Formula; Symmetry; Case; Theory; Remark; Result
Ru2Si; -; (010) film, about 8 Å thick; GGA-PBEsol; -; "a 5.234 Å; lattice parameter b 7.388 Å; mean nearest-neighbour distance 2.403 Å; vertical height h between the lowest and highest atoms 6.040 Å"
rhombohedral In3Te; R-3m; neutral C_{i} defect, 28-atom cell, from the pure elements; r2SCAN+rVV10+SOC; -; formation energy 2.84 eV
cubic GaInYLa; F-43m; (110)-oriented surface, 5.3 Å film; optB88-vdW; -; density of electronic states g(E) within roughly 0.2 eV on either side of the Fermi level 1.143 states/eV per atom
orthorhombic InSc2Mg; Cmcm; Zn_{In} defect, 1 in 12; r²SCAN; -; substitution energy E_sub 0.69 eV
TaAs2; I4/mmm; (101) surface, 9.5 Å film; r2SCAN+SOC; doubtful; density of electronic states g(E) within roughly 0.2 eV on either side of the Fermi level 0.395 states/eV per atom
tetragonal Ga2Ni2ScLu3; I4mm; -; SevenNet-0 (machine-learned potential); -; "transverse wave speed c_T in a polycrystalline solid 1.516 km s⁻¹; Θ_D (elastic) 190.5 K"
tetragonal Al2Co2Ti; I4/mmm; -; r²SCAN; -; "density of electronic states g(E) within roughly 0.4 eV on either side of the Fermi level 0.780 states/eV per atom; DOS spin polarization near E_F -40.81 %; maximum spin magnetic moment on a single atom 1.615 μ_B"
trigonal Fe2MgBa3O9; P-3m1; Ru_{Fe} defect, 1 in 6; r²SCAN; -; "a 5.597 Å; c-axis lattice parameter 6.870 Å; mean distance between the dopant and its 6 nearest neighbours 1.967 Å; per-atom volume change ΔV/V_0 1.028 %"